Simulation summary

ZrHfN2O (I4mm), on the lattice of HfTiN2O | B3PW91 | calculated band gap 3.10 eV
Zn4Be3S5Se2 (R3m) | TM | calculated band gap 2.73 eV
NbTa4CrGe6 (P2/m) | HISS | calculated band gap 0.00 eV
Be2BO3H (R-3c), -3% biaxial strain in the (0001) plane | HSE06 | calculated band gap 7.88 eV
Ga3InCo4La2 (P-4m2), +1% uniaxial strain along [001] | vdW-DF2 | calculated band gap 0.00 eV
Be2Cd3S3Te2 (I-4m2) | r²SCAN | calculated band gap 1.00 eV
B2Al3As4Sb (Imm2) | HSE06 | calculated band gap 0.88 eV
Nb8Ru3Cu5 (P4mm) | OFR2 | calculated band gap 0.00 eV
WAsBi (I4/mmm), on the lattice of WSbBi | rev-vdW-DF2 | calculated band gap 0.00 eV
InTi2Te4 (P2/m), on the lattice of Zr2InTe4 | HSE06 | calculated band gap 0.00 eV
Al4B2N4AsP (Cm) | HSE06 | calculated band gap 1.37 eV
SnNiCuAg (Pmmm) | HSE06 | calculated band gap 0.00 eV